Calculated properties

When LiNiRhO4 [Imma] is calculated with r2SCAN+U, the ρ_calc is 5.34 g/cm3, the energy relative to competing phases is 16 meV atom⁻¹ and the total DOS at the Fermi energy is 0.22 per eV per atom.
We ran DFT-r2SCAN on SrCuS2O6 [P-1, #2] and found that its ρ_calc is 3.83 g/cm3, its energy relative to competing phases is 45 meV atom⁻¹ and its E_coh is 4.67 eV per atom.
When Al2GeO5 [Cmcm] is calculated with DFT-r2SCAN, the ρ_calc is 4.35 g/cm3, the energy relative to competing phases is 58 meV atom⁻¹ and the E_coh is 5.86 eV per atom.
When Y2GaP3 [P2/m, #10] (nonmagnetic calculation) is calculated with r2SCAN+rVV10, the ρ_calc is 4.27 g/cm3, the E_coh is 4.97 eV per atom and the total DOS at the Fermi energy is 0.049 per eV per atom.
We ran DFT-r2SCAN on Li2NiSn [F-43m, #216] and found that its ρ_calc is 5.53 g/cm3, its energy relative to competing phases is 17 meV atom⁻¹, its E_coh is 3.09 eV per atom and its total DOS at the Fermi energy is 0.42 per eV per atom.
When NbCo2CdP3 [Amm2] is calculated with r2SCAN+rVV10, the ρ_calc is 6.79 g/cm3, the energy relative to competing phases is 206 meV atom⁻¹, the E_coh is 4.52 eV per atom and the total DOS at the Fermi energy is 0.50 per eV per atom.
We ran DFT-r2SCAN on Cu2WO6 [P42/mnm, #136] (nonmagnetic calculation) and found that its ρ_calc is 7.30 g/cm3, its E_coh is 4.86 eV per atom and its total DOS at the Fermi energy is 0.17 per eV per atom.
When Zn4As2Se [P3m1] is calculated with r2SCAN+rVV10, the ρ_calc is 5.54 g/cm3 and the E_coh is 2.55 eV per atom.
We ran DFT-r2SCAN on Cu2IrO5 [P21/c, #14] and found that its ρ_calc is 8.09 g/cm3, its energy relative to competing phases is 40 meV atom⁻¹, its E_coh is 4.36 eV per atom and its total DOS at the Fermi energy is 0.23 per eV per atom.
We ran r2SCAN+U on CaAg2VO4 [P-1, #2] and found that its ρ_calc is 5.27 g/cm3, its energy relative to competing phases is 29 meV atom⁻¹ and its total DOS at the Fermi energy is 0.03 per eV per atom.
When Al2SnSi2 [Amm2, #38] is calculated with DFT-r2SCAN, the ρ_calc is 3.81 g/cm3, the energy relative to competing phases is 74 meV atom⁻¹, the E_coh is 3.88 eV per atom and the total DOS at the Fermi energy is 0.26 per eV per atom.
When Ca3Co2O5 [R-3m] is calculated with r2SCAN+U, the ρ_calc is 4.44 g/cm3 and the energy relative to competing phases is 44 meV atom⁻¹.